Computed values

nitrogen incorporated in place of oxygen in an amorphous In-Zn-O network (In-to-Zn ratio of 5 to 1), site: O, original coordination: 3 In (2.09, 2.10, 2.16 Å), Fermi level: CBM, reference states: ½N2 and ½O2 by HSE06 (relaxed in HSE06) (remark: a learned potential made the glass; not checked against measurements, and a related check on crystals missed; one site in one model; may include the glass's own relaxation) → formation energy in charge state +1 4.71 eV, formation energy in charge state 0 5.04 eV, formation energy in charge state -1 4.28 eV
Ir(111)-(2×2)-O (θ = 1/4, fcc sites), surface O atom (bonded to H and 2 Ir; 0.4 Å above the adsorbate-free surface's top heavy atom) beside the adsorbed product of the step Ru(EtCp)2 → C14H17Ru* + H* (Ru(EtCp)2 dissociates at a C-H bond of an ethyl's CH3), adsorption density 0.98 nm⁻² by r2SCAN+rVV10 (remark: the product may have lower forms) → oxygen–hydrogen bond length 0.97 angstrom, shortest O–Ir bond length 2.14 angstrom, largest bond length d(O–Ir) 2.15 angstrom
rutile titanium(IV) oxide [P4_2/mnm, tetragonal], oxygen monovacancy next to a titanium monovacancy (V_O–V_Ti), q = -1, S = 1/2, approximately C1 symmetry by HSE (remark: this charge is never the stable one) → integrated spin density summed over all O sites 1.06 electrons, integrated spin density summed over all Ti sites -0.07 electrons
the gas-phase reaction Si(CH3)3(OCH3) + HOSiH2OSiH2OH → Si(CH3)3(OSiH2OSiH2OH) + CH3OH, second reactant: a molecular model of a pair of neighbouring silanols; surface modeled: silica by PBE0-D3(BJ)//ωB97X-D3(BJ) (remark: not checked against measurements) → molar reaction enthalpy ΔrH at T = 298 K -23.9 kJ mol⁻¹
an isolated pair of neutral K and Ba atoms, lowest electronic state found, spin-unrestricted by scalar-relativistic r2SCAN → ⟨S²⟩ at 0.6 Å 0.75, ⟨S²⟩ at 0.7 Å 0.75, ⟨S²⟩ at 0.8 Å 0.76, ⟨S²⟩ at 0.9 Å 0.76, ⟨S²⟩ at 1 Å 3.76, ⟨S²⟩ at 1.1 Å 8.76
zircon (ZrSiO4), silicon monovacancy (V_Si), charge -1, spin 1/2, about C1 symmetry, nucleus: Zr with 8 O at 1.98 to 2.39 Å, 3.21 Å from the atom with the most spin by r2SCAN on HSE06 geometries (remark: the state is in doubt; the isotropic part is numerically unsure by about 3 MHz; the isotropic part lacks core polarization; in a test radical the isotropic part was over 25% off the all-electron value) → ⁹¹Zr Fermi contact term A_iso 3.83 MHz
baddeleyite-type hafnium(IV) oxide, hydrogen interstitial next to an oxygen self-interstitial (H_i–O_i), charge -1, C1 symmetry, atom: the defect's O, with 1 H, 3 Hf and 6 O as neighbours by r²SCAN → largest wavenumber from the one-atom partial Hessian (rest of the lattice frozen) 973 cm^-1, Einstein-oscillator wavenumber ν̃_E for one atom vibrating along its second-stiffest axis in an otherwise rigid lattice 592 cm^-1, ν̃_E (softest axis, all other atoms fixed) 441 cm^-1
clean Ru(0001) surface, reaction Hf(MeCp)2Me(OMe) → C14H19HfO* + H* (by C-H scission; Hf(MeCp)2Me(OMe) = methoxo(methyl)bis(methylcyclopentadienyl)hafnium) at a full inhibitor layer of acetic acid (bound by AcOH → C2H3O2* + ½ H2; 7.6 per nm²), less one molecule per cell,, in-plane cell area 1.57 nm² by r2SCAN+rVV10 (remark: not checked against measurements; a product has no bond to the surface, and might desorb) → energy change of reaction from isolated reactants to adsorbed products 0.40 eV
reaction Co(CO)* → Co* + CO* on Si-terminated CoSi2(111) precovered with 2.7 Co per nm², slab cell with a surface area of 1.12 nm² by harmonic transition-state theory on r2SCAN+rVV10//rev-vdW-DF2 (remark: the same calculation in rev-vdW-DF2 missed its lab check on clean surfaces' barriers; may include the slab's own magnetism; the program warned about an electronic state; only an estimate, as no saddle converged) → log10 kb (s⁻¹ per site, unit coverages) at 300 °C 2.2
orthorhombic Pca2_1 HfO2 with Al and Ti on 12.5% and 6.25% of the cation sites and compensating V_O on 3.12% of the O sites, zero external stress, one special quasi-random Hf26Al4Ti2O62 cell, domain-wall-free switching with interchange of the spacer and polar layers by r2SCAN+rVV10 (remark: not checked against measurements; the polar phase is strongly distorted) → barrier height for polarization switching 40.4 meV per formula unit, ΔE between final and initial polarization states, E_final − E_initial, with dopants kept on their original sites 9.7 meV per formula unit, Ps = ΔP/2 along the c axis 41.7 μC/cm2
Ta in place of one Rh atom 4.5 Å below the stepped Rh(211) surface by RPBE on rescaled rev-vdW-DF2 geometries (remark: the same calculation in rev-vdW-DF2 missed its lab check on pure metals) → substitutional energy of Ta at the Rh site (μ_Ta and μ_Rh from the pure solids) -1.87 eV
N-decorated O vacancy near the interface of amorphous SiO2 on amorphous InGaZnO4, depth in a-InGaZnO4 = 2.2 Å, relative to interface 1 by HSE (remark: one site in one model; a metastable level; a nearby site is lower; a lower state of another sort isn't counted; includes a wider rearrangement of the stack; this method missed its lab check) → (+3/+2) charge transition level above the a-InGaZnO4 VBM 1.31 eV
H-terminated Si(111) (one H per surface Si atom), etch step (*Si)3Si• + CHF3(g) → (*Si)3SiF + CHF2(g) (the dangling bond taking F from CHF3), A_cell = 1.15 nm² by transition-state theory on HSE06-D3(BJ)//r2SCAN+rVV10 with a ωB97M-V cluster correction (remark: r2SCAN+rVV10 missed its lab check on barriers; semilocal DFT tends to lower or remove radicals' barriers) → log10 of the elementary-step rate per free surface site in s⁻¹ from the gas at p = 1 Torr and T = 25 °C -20.5, log10 of the elementary-step rate per free surface site in s⁻¹ from the gas at p = 1 Torr and T = 250 °C -10.4, log10 of the elementary-step rate per free surface site in s⁻¹ from the gas at p = 1 Torr and T = 600 °C -4.7, log10 of the rate constant in s⁻¹ for reaction from the adsorbed state at 25 °C -11.9
zinc-blende GeSi [F-43m], Al on Ge's site, with the pure elements as reservoirs by rev-vdW-DF2 with HSE06 band edges (remark: not checked against measurements) → energy of defect formation with the Fermi level at the gap centre 0.40 eV, favored charge state for the Fermi level at the gap center -1 e
gaseous triethoxyphosphine (P(OEt)3), C atom (bonded to 2 H, O and C; one of 3 alike), isolated-molecule calculation by RPBE ΔSCF on r2SCAN+rVV10 geometries → C 1s XPS binding energy on the vacuum scale with single-line experimental calibration 291.99 eV, ΔBE(C 1s) vs. gas-phase CH4 (reference C bonded to 4 H) 1.15 eV
α-cristobalite SiO2(101) with 4.9 single silanols per nm², surface O atom (bonded to H and Si, and to Ti of the adsorbate; 0.1 Å above the adsorbate-free surface's top heavy atom) beside intact adsorbed Ti(OEt)4, coverage 0.61 per nm² by HSE06 ΔSCF on r2SCAN+rVV10 geometries (remark: its lab check passed, but had no case like this) → O 1s XPS binding energy referred to the vacuum level of the surface before adsorption and calibrated to a single measured peak 538.56 eV, O 1s relative binding energy (substrate line set to zero) 0.61 eV